First-principles data

According to r²SCAN + spin-orbit coupling, ZrNi9Zn2 (P4/mmm) has a magneto-crystalline anisotropy energy density K_MCA of 0.16 MJ/m³, a magnetocrystalline anisotropy energy of 0.017 meV per magnetic atom, a μ₀H_a of 1.7 T, a dimensionless magnetic hardness (κ) of 1.92, a theoretical (BH)_max of 11 kJ/m³ and a spin magnetization of 0.23 T.